We ran DFT-r2SCAN on half-Heusler HfPdSn and found that its average QTAIM charge of Hf is 1.71 e, its average QTAIM charge of Pd is -1.53 e and its average QTAIM charge of Sn is -0.18 e.

When SrMgIn (P4/nmm, no. 129) is calculated with DFT-r2SCAN, the average QTAIM charge of Sr is 1.30 e, the average QTAIM charge of Mg is 1.24 e and the average QTAIM charge of In is -2.55 e.

We ran r2SCAN+U on FeRhO4 (P21/c, no. 14) and found that its average QTAIM charge of Fe is 1.99 e, its average QTAIM charge of Rh is 1.81 e and its average QTAIM charge of O is -0.95 e.

When SrPdCuSn2 (I-4m2, no. 119) is calculated with DFT-r2SCAN, the average QTAIM charge of Sr is 1.42 e, the average QTAIM charge of Pd is -0.81 e, the average QTAIM charge of Cu is -0.27 e and the average QTAIM charge of Sn is -0.17 e.

We ran DFT-r2SCAN on Ba4Pt3O9 (P1, no. 1) and found that its average QTAIM charge of Ba is 1.58 e, its average QTAIM charge of Pt is 1.21 e and its average QTAIM charge of O is -1.11 e.

When C10H8Cu2N8 (P21/c, no. 14) is calculated with r2SCAN+rVV10, the average QTAIM charge of Cu is 0.80 e, the average QTAIM charge of C is 0.20 e, the average QTAIM charge of N is -0.54 e and the average QTAIM charge of H is 0.08 e.

When CaMg3Zn8 (P3m1) is calculated with DFT-r2SCAN, the average QTAIM charge of Ca is 1.28 e, the average QTAIM charge of Mg is 1.52 e and the average QTAIM charge of Zn is -0.73 e.

When ferric hypophosphite (R-3, no. 148) is calculated with r2SCAN+rVV10, the average QTAIM charge of Fe is 2.01 e, the average QTAIM charge of H is -0.56 e, the average QTAIM charge of P is 3.42 e and the average QTAIM charge of O is -1.49 e.